DFT results

Q: What does PET-OMat-S (machine-learned potential) give for tetragonal Ta$_{2}$OsIr$_{2}$NiZn$_{2}$ (space group P-4m2, No. 115) (remark: doubtful: it relaxed to a cell whose proportions differ from the given one's by over 8%)?
A: The volume is 14.8 Å3/atom.